First-principles data

Crystal & Symmetry & Functional & Bulk modulus B$_{0}$ [GPa] \\
\hline
Mg$_{2}$N$_{2}$Zr & P$\bar{3}$m1 & r2SCAN+rVV10 & 121 \\